First-principles data

We ran HSE06 on Mn4PdNi5 [#47] (remark: doubtful: it relaxed to a cell whose proportions differ from the given one's by over 8%) and found that its computed band-gap energy is 0.00 eV. We ran HSE06 on the Pt4Ni3Sn(100) surface [#139] (9.7 Å thick) and found that its computed band-gap energy is 0.00 eV.